DFT results

GAM gives TiW₇ [P4/mmm, No. 123] a density of electronic states g(E) within roughly 0.4 eV on either side of the Fermi level of 0.443 states/eV per atom.
rVV10 predicts that GeScSe₃ [Cmc2₁, No. 36] (remark: without LO-TO splitting) has a top zone-centre optical mode of 257 cm^-1.
GGA-PBEsol gives VNiGa2 [P4/mmm] a lowest optical phonon frequency at Γ (imaginary shown as negative) of 142.1 cm^-1.
HISS gives the (100) surface plane of HgP₂ [Pna2₁, No. 33] (19.6 Å film) a VBM depth below vacuum of 5.34 eV.
PBEsol+U predicts that a W substitutional on Mo in vanadyl molybdate [P4/n, No. 85] (1 in 4) (remark: doubtful) has a total spin moment m_s of the cell of 3.999 Bohr magnetons.
OFR2 gives the (110) surface plane of Al₂MoRu₃ [P4/mmm, No. 123] (8.4 Å film) a density of electronic states g(E) within roughly 0.2 eV on either side of the Fermi level of 0.644 states/eV per atom.
HISS predicts that a Cd substitutional on Pd (site 1 of 2) in α-NbPd₃ (1 in 27) has a density of electronic states g(E) within roughly 0.4 eV on either side of the Fermi level of 0.346 states/eV per atom.
r²SCAN predicts that an Al substitutional on Si (site 2 of 4) in Ni₃Si₈Ti [C2/m, No. 12] (1 in 24) has an a of 6.457 angstrom, a lattice parameter b of 3.729 angstrom, a cell parameter along the c axis of 13.98 angstrom, an average distance from the dopant site to its 10 nearest neighbors of 2.570 angstrom and a volume change per atom of 0.340 %.
r²SCAN gives BaGdO₂ [R3̄m, No. 166] a calculated energy gap of 0.00 eV.
r2SCAN+D3(BJ) predicts that a Si substitutional on P (site 3 of 3) in Al₃Ga₄P₃Sb₄ [R3m, No. 160] (16.7% Si) (remark: doubtful) has a total spin moment m_s of the cell of 0.144 Bohr magnetons and a largest on-site spin moment of 0.034 Bohr magnetons.
AM05 gives the (110) surface plane of Ga₅La₄Y [P4/mmm, No. 123] (10.3 Å film) (remark: doubtful: it includes the strain energy of another functional's geometry) an E_surf of 1.01 J/m2.
GGA-PBEsol predicts that CaGeN₄SiZn [I4̄, No. 82] has a static ε_r of 11.8.
HSE06 gives a Se substitutional on O (next to 6 Ba) in Ba₃NiO₄ [R3̄c, No. 167] (1 in 16) a calculated largest E_g near the Fermi energy of 3.208 eV, a calculated occupied-unoccupied gap of 3.208 eV, a total spin moment m_s of the cell of 8 Bohr magnetons and a largest on-site spin moment of 1.559 Bohr magnetons.
EAM (force field) gives Al₂Cu₃Pd₄ [P3̄m1, No. 164] a C11 of 157.7 GPa, a C12 of 92.99 GPa, a C13 of 69.44 GPa, a C33 of 187.6 GPa and a C44 of 7.88 GPa.
GGA-PBEsol gives Cu₄Ni₅ [I4/mmm, No. 139] a heat of formation of 0.03 eV/atom.
HSE06 gives IrPZr₂ [P2₁/m, No. 11] (remark: doubtful: it includes the strain energy of another functional's geometry) a heat of formation of -1.26 eV/atom.